With r2SCAN-D4//ωB97X-D3(BJ), we obtain for the gas-phase dissociative electron attachment e⁻ + MoCp2H2 → MoCp2H⁻ + H (remark: not checked against measurements) a 0 K thermochemical threshold energy of 2.16 eV. With LAK ΔSCF on r2SCAN geometries, we obtain for a Ga atom (neighbours O at 1.81, 1.81 and 1.84 Å; H at 1.73 Å; nearest metal Zn at 2.72 Å; 1.73 Å from the defect) at an O vacancy holding two H (charge 0; as two H on metals; the missing O was bonded to 1 Ga and 2 Zn; nearest metals Zn at 1.8 Å, Zn at 1.9 Å, Ga at 2.4 Å, Zn at 3.3 Å and Ga at 3.3 Å) in amorphous In-Ga-Zn oxide (In:Ga:Zn = 1:1:4) (remark: not checked against measurements; a learned potential made the glass) a Ga 2p core-level shift (CLS) from the mean Ga binding energy in the pristine film of 0.43 eV. Calculations on the reaction N-Hf(NH2)(NEtMe)2* + NH3 → N-Hf(NH2)2(NEtMe)* + HNEtMe (co-reactant's ligand exchange; following N-H* + Hf(NEtMe)4 → N-Hf(NEtMe)3* + HNEtMe and then N-Hf(NEtMe)3* + NH3 → N-Hf(NH2)(NEtMe)2* + HNEtMe; the grafted Hf is bonded to one NH and one NH2 of the surface) on β-Si3N4(0001) with 6.0 NH2 and 6.0 NH per nm² (1.50 nm² cell) with r2SCAN+rVV10 (remark: not checked against measurements) yield an adsorption energy of the reactant before it reacts (negative values mean binding) of -0.59 eV, an energy of reaction between isolated reactants and isolated products of 0.44 eV, an energy of reaction from isolated reactants to isolated products, at the best site identified of 0.22 eV, a ΔE$_{rxn}$ from the separated reactants to the adsorbed products, prior to desorption of -0.14 eV and a ΔE$_{des}$ of the gaseous product of 0.58 eV. With r2SCAN with half a core hole, we obtain for an O atom (neighbours Ga at 1.87 Å (which has 4 O), Zn at 1.92 Å (3 O), Zn at 2.08 Å (4 O), Zn at 2.19 Å (5 O)) in am-InGaZnO$_{4}$ (defect-free, quenched sample 8, 1 eV broadening, energy scale calibrated to ZnO's measured peak) (remark: such values missed their lab check; a learned potential made the glass) a photon energy at which the O K-edge absorption cross section first reaches 0.25 Mb of 532.09 eV, a centroid energy of the O K-edge absorption spectrum between 528 and 548 eV of 538.94 eV, an O K-edge XAS peak position (1st of 4 peaks) of 534.1 eV, a photon energy of O K-edge absorption peak 2 of 4 of 535.9 eV, an O K-edge absorption peak energy (3rd of 4 peaks) of 541.8 eV and an O K-edge XANES peak energy (peak 4 of 4) of 545.8 eV. Calculations on interstitial W in monoclinic HfO2 (P21/c) (charge -1, spin 1/2, about C1 symmetry, nucleus: O with 3 Hf at 2.13 to 2.21 Å and 1 W at 2.14 Å, 2.14 Å from the atom with the most spin) with r2SCAN on HSE06 geometries (remark: the sign means little, as η is near 1) yield a ¹⁷O NQCC of -2.51 MHz. With rev-vdW-DF2, we obtain for the reaction SiN(C(CH3)(NCH(CH3)2))(CH(CH3)2)* → iPr-amd* + Si* on Co(0001) (iPr-amd: N,N'-diisopropylacetamidinate) (remark: not checked against measurements) a reaction energy for separately adsorbed reactants and products of 0.10 eV. With r2SCAN+rVV10//rev-vdW-DF2, we obtain for the reaction AlCl* + H* → Al* + HCl* on Mo(110) (remark: this method puts whole depositions too far uphill) a reaction energy for separately adsorbed reactants and products of 2.33 eV. With transition-state theory on rev-vdW-DF2//r2SCAN+rVV10, we obtain for the reaction [C4H7O2]* + Ru(EtCp)2 → EtCp* + [C4H7O2]Ru(EtCp) (Ru(EtCp)2 = bis(ethylcyclopentadienyl)ruthenium) at a full inhibitor layer of butanoic acid (bound by nPrCOOH + OH* → C4H7O2* + H2O; 0.7 per nm²) on amorphous SiO$_{2}$ with a methylated surface, used as a model of SiOCH, having 2.8 Si-CH$_{3}$ and 1.4 OH per square nanometer (1.45 nm² cell, gas at 10 Pa) (remark: not checked against measurements; a higher saddle may lie on the way; from a constrained structure, not a true saddle; one patch of a glass that a learned potential made; the slab may have a lower form; with estimated vibrations) a log10 of the net turnover frequency in s⁻¹ at 150 °C, neglecting competing reactions of -29.6, a log10 of the net turnover frequency in s⁻¹ at 250 °C, neglecting competing reactions of -23.8 and a log10 of the net turnover frequency in s⁻¹ at 350 °C, neglecting competing reactions of -20.1. With r2SCAN+rVV10, we obtain for Mo(NtBu)2(NMe2)2 adsorbed on Si(100)-(2×1), with one H on each dimer atom (coverage 0.42 per nm², intact) (remark: not checked against measurements) an E$_{ads}$ (negative for stable adsorption) of -0.68 eV. With transition-state theory on rev-vdW-DF2//r2SCAN+rVV10, we obtain for RuO4 adsorbed on a full inhibitor layer of (dimethylamino)dimethyl(octyl)silane (bound by SiMe2(nOct)(NMe2) → SiC12H28N* + ½ H2; 1.3 per nm²) on Cu(111) (clean surface) (1.48 nm² cell, gas at 10 Pa) (remark: not checked against measurements; with estimated vibrations) a log10(equilibrium coverage) of the molecularly adsorbed species at 250 °C, as a fraction of sites and with reactions neglected of 0.0. With r2SCAN, we obtain for interstitial H in amorphous In-Ga-Zn oxide (In:Ga:Zn = 3:1:2) (168-atom sample no. 4) (remark: a learned potential made the glass; not checked against measurements) an all-O-site mean energy relative to the global minimum found, q = +1 of 0.78 eV and a standard deviation of the energy over all O sites, charge +1 of 0.37 eV. Calculations on MoCl5 adsorbed on a full inhibitor layer of trimethoxy(propyl)silane (bound by Si(nPr)(OMe)3 → SiC6H15O3* + ½ H2; 1.8 per nm²) on bare Pt(111) (1.67 nm² cell, gas at 10 Pa) with transition-state theory on optB88-vdW//r2SCAN+rVV10 (remark: not checked against measurements; it binds more strongly between the inhibitors; the adsorbed precursor is ionized, so this holds only at about one per cell; with estimated vibrations) yield a log10(equilibrium coverage) of the molecularly adsorbed species at 400 °C, as a fraction of sites and with reactions neglected of -3.7. Calculations on a single gas-phase pair of neutral Ru and Tl atoms (lowest electronic state found, classical scattering by the repulsive part of the potential, by centre-of-mass energy) with scalar-relativistic LDA (remark: not checked against measurements) yield a diffusion cross-section Q⁽¹⁾ at E = 100 eV of 5.51 Å², a diffusion cross-section Q⁽¹⁾ at E = 300 eV of 3.60 Å², a diffusion cross-section Q⁽¹⁾ at E = 1000 eV of 2.09 Å² and a diffusion cross-section Q⁽¹⁾ at E = 3000 eV of 1.18 Å². Calculations on an isolated pair of neutral Se and La atoms (lowest electronic state found, head-on collision, by centre-of-mass energy) with scalar-relativistic ωB97M-V (remark: not checked against measurements) yield a turning-point distance for a collision energy of 1000 eV of 0.683 Å and a turning-point distance for a collision energy of 3000 eV of 0.4808 Å. With r2SCAN, we obtain for interstitial B at a Σ5 (210)[001] symmetric tilt grain boundary in Cu3Au-structured Al$_{3}$Sc (most stable site, one solute atom per 1.12 nm²) a r$_{min}$(B–Al) measured from the solute of 2.34 Å, a r$_{min}$(B–Sc) measured from the solute of 2.42 Å and a boron solute atomic volume from Voronoi analysis of 12.3 Å³. With r2SCAN + a Boltzmann size-effect model, we obtain for Zr$_{2}$Al (I4/mcm) ((111) top surface, current in that plane and perpendicular to [10-1], single crystal with fully diffuse surfaces) (remark: not checked against measurements; its bulk resistivity comes from a calculation that missed its lab check) a resistivity at 295 K for a film thickness of 5 nm of 63.3 μΩ cm, a resistivity at 295 K for a film thickness of 10 nm of 55.6 μΩ cm and a resistivity at 295 K for a film thickness of 20 nm of 52.0 μΩ cm.